{"formula": "orthorhombic HfMoP2", "sg": "Imm2, No. 44", "xc": "DFT (PBE)", "total density of states (TDOS) at EF [states/eV per atom]": 0.151, "mean Fermi speed [10⁵ m/s]": 3.071}
{"formula": "tetragonal SnSi4Ge5", "sg": "I-4m2, No. 119", "case": "(001) in-plane biaxial strain of -1.2%", "xc": "GFN1-xTB (tight binding)", "remark": "without LO-TO splitting", "highest optical phonon frequency at Γ [cm⁻¹]": 352}
{"formula": "monoclinic NiCu", "sg": "C2/m, No. 12", "case": "uniaxially strained by +2.4% along [010]", "xc": "r2SCAN meta-GGA", "mean Fermi speed [10⁵ m/s]": 2.352, "strain energy [meV atom⁻¹]": 3.295, "uniaxial stress σ (positive in tension) [GPa]": 3.969}
{"formula": "trigonal Li2ZrN2", "sg": "P-3m1, No. 164", "case": "uniaxially strained by +1.5% along [11-20]", "xc": "DFT (PBEsol)", "cell length a [Å]": 3.267, "c-axis lattice parameter [Å]": 5.404, "density [g/cm^3]": 4.388, "average distance from each atom to its closest neighbor [Å]": 2.099, "shortest center-to-vertex distance in the Li coordination polyhedron [Å]": 2.067, "d_max from Li to its first coordination shell [Å]": 2.279, "experiment": "unstrained Li2ZrN2 (P-3m1): a = 3.282, c = 5.46 Å"}